Calculated properties

DFT (r2SCAN) run on a-Co73Hf20Zr7 (remark: a learned potential made the glass) finished: density ρ = 10.41 g/cm3, average distance between bonded atoms = 2.675 Å, energy of formation = -0.0846 eV per atom
r2SCAN with HSE06's shift run on non-crystalline Te36Si35Ge17In12 (remark: a learned potential made the glass; this method failed a lab check: Tauc gap, between like materials) finished: calculated Tauc-plot optical bandgap = 0.567 eV
r2SCAN with HSE06's shift run on amorphous In55Zn45 oxide (remark: a learned potential made the glass) finished: optical constant n at 633 nm = 2.162
r2SCAN with HSE06's shift run on non-crystalline ZrO2-La2O3 (molar ratio 91.3:8.7) (remark: a learned potential made the glass) finished: calculated Tauc-plot optical bandgap = 5.19 eV, optical constant n at 633 nm = 2.162